Computed values

compound & space group & theory & interband contribution to ε$_2$ at 3 eV & interband contribution to ε$_2$ at 5 eV \\
\hline
Ag2ZnSnTe3S & Cm & r²SCAN+rVV10 & 6.1 & 10 \\